| formula | theory | remark | segregation energy from the same defect in bulk WSi2 (negative if bound) [eV] |
|---|---|---|---|
| diffusion of the Si vacancy along the (112)[1-10] symmetric tilt grain boundary in C11b WSi2 | RPBE | not checked against measurements | -1.16 |